Computed values

the gas-phase reaction CoCp2 + Si(OH)3(Si(OH)3) → Co(Si(OH)3)Cp + Si(OH)3(cyclo[CHCHCHCHCH]), second reactant: a molecular model of an oxygen vacancy, which is an Si-Si bond; surface modeled: silica; PBE0-D3(BJ)//ωB97X-D3(BJ) (remark: not checked against measurements; a ground state's spin is unsure); 298 K reaction enthalpy 103.4 kJ mol⁻¹
InCl2(H2O)–NH2 molecule in water, reactant state, dash marks the bond to be attacked; ωB97M-V/SMD//B3LYP-D4; Wiberg bond index of the In–N bond to the leaving group 0.40; central In atomic charge (IAO) 1.39 e; IAO charge q(N) of the leaving atom -0.82 e; E_HOMO -10.708 eV; LUMO level (possibly a diffuse orbital) 0.014 eV
1L CdCl2 on 1L SnSe2 with parallel alignment and AbC-AbC stacking order, bottom-up stacking notation, uppercase anions, strained into a commensurate 1×1 cell; HSE06 on r2SCAN+rVV10 geometries (remark: not checked against measurements); calculated energy gap 1.49 eV
(111) face of copper, initially clean, with 9.1 Cl per nm² added, one impact of a neutral 35 eV Ar atom, incident along the normal, aimed at a point 0.1 Å from the middle of the widest gap between the top atoms, on a line that passes 0.09 Å from Cu 0.5 Å below the top and 1.39 Å from Cu 2.5 Å below the top, slab at 0 K, depth below the host's uppermost atom (above it counts as negative); r2SCAN molecular dynamics (remark: one trajectory, not a mean); kinetic energy (KE) of the bombarding particle after 38.1 fs 3.31 eV; kinetic energy (KE) of the bombarding particle after 54.5 fs 3.77 eV; kinetic energy (KE) of the bombarding particle after 69.4 fs 3.97 eV; kinetic energy (KE) of the bombarding particle after 84.1 fs 4.13 eV; kinetic energy (KE) of the bombarding particle after 98.6 fs 4.17 eV; kinetic energy (KE) of the bombarding particle after 113.1 fs 4.16 eV
polar orthorhombic HfO2 in Pca2_1, La_Hf–Ta_Hf, charge -3, spin 1/2, about C1 symmetry, nucleus: O with 4 Hf at 2.13 to 2.26 Å, 3.67 Å from the atom with the most spin; PBEsol on HSE06 geometries (remark: the electron may be partly the host's own); a_iso(¹⁷O) -4.64 MHz; ¹⁷O dipolar hyperfine coupling T (A∥ = a_iso + 2T) -1.44 MHz; ¹⁷O quadrupole coupling constant -1.57 MHz; spin-up minus spin-down electron count in the atom's Voronoi cell 0.022 electrons
SiH3CH3 adsorbed on Si-terminated tetragonal MoSi2(112) precovered with 5.6 I per nm², 1.24 nm² cell; r2SCAN+rVV10//rev-vdW-DF2 (remark: the same calculation in rev-vdW-DF2 missed its lab check on clean surfaces; the surface itself rearranges; the search may have missed a lower arrangement of the layer); adsorption energy ΔE_ads (exothermic negative) -0.32 eV; adsorption energy relative to that on the clean surface (positive = destabilized) 0.00 eV
ZnSe (F-43m) with Cu on 6.25% of the Zn sites (1.4×10²¹ cm⁻³), periodic array of neutral dopants, at the undoped r2SCAN lattice, no spin-orbit coupling; r2SCAN (remark: not checked against measurements); hole Fermi energy (E_v − E_F) with the acceptors replaced by host atoms and their holes compensated by jellium 0.223 eV
cleavage of hydrogen from surface-bound CH3CHCH2, with CH2CHCH2 and H both staying adsorbed, on Ni2Al3(10-11) terminated by aluminum; r2SCAN+rVV10//rev-vdW-DF2 (remark: the same calculation in rev-vdW-DF2 missed its lab check); transition-state energy relative to the adsorbed reactant 1.07 eV; apparent activation energy relative to the gas-phase reactant -0.59 eV
W atom dissolved interstitially in amorphous Ti37Al27C36, largest-void insertion with ionic relaxation, mean of the per-site values; r2SCAN (remark: this method missed its lab check; a learned potential made the glass; an estimate, as the glass settled further at some sites; other atoms move most in some hops; single hops understate the barrier to diffusion); solution energy at the saddle point of the lowest-barrier hop, relative to bulk W 2.35 eV
sphalerite-type CdTe, Te_i, defect charge of +2; r2SCAN (remark: such values missed their lab check, which had only other elements; metastable, as the same atoms form a lower defect); initial-state Te 3d core-level binding energy shift relative to the pristine crystal for an atom 4.0 Å from the defect center 0.50 eV; initial-state Cd 3d core-level binding energy shift relative to the pristine crystal for an atom 4.1 Å from the defect center 0.46 eV; initial-state chemical shift of the Cd 3d binding energy with respect to the defect-free host, averaged over 2 atoms located 4.2 Å from the center of the defect 0.49 eV; initial-state chemical shift of the Te 3d binding energy with respect to the defect-free host, averaged over 2 atoms located 4.5 Å from the center of the defect 0.58 eV; initial-state Cd 3d core-level binding energy shift relative to the pristine crystal for an atom 4.5 Å from the defect center 0.51 eV; initial-state Te 3d core-level binding energy shift relative to the pristine crystal for an atom 4.7 Å from the defect center 0.54 eV
Ta2C in P-3m1, B trapped at a vacancy of C; r2SCAN+rVV10 on rescaled r2SCAN geometries (remark: not checked against measurements); base-10 logarithm of the number of vacancies per host atom needed to bind half of the boron atoms at 100 °C -44.8; base-10 logarithm of the number of vacancies per host atom needed to bind half of the boron atoms at 400 °C -24.8; base-10 logarithm of the number of vacancies per host atom needed to bind half of the boron atoms at 800 °C -15.6
HfSiO4 in I41/amd, Co on Hf's site, net spin 6 μB at charge +1 and 5 μB at charge 0; DD-r2SCAN + one-dimensional multiphonon theory with HSE06 coupling (remark: the same atoms are lower as another defect; the spin is unsure; a real capture probably passes through an excited state; from an extrapolated curve; near or past the s-wave limit, so it only shows fast capture; such values missed their lab check badly, and real capture can be far faster); direct multiphonon hole capture cross-section at 300 K, charge state 0 8.4e-14 cm²